DFT results

Task: estimate the PBEsol result for Ti₂SiO₆ (space group Cc).
Answer: volume per atom 16.9 Å³ per atom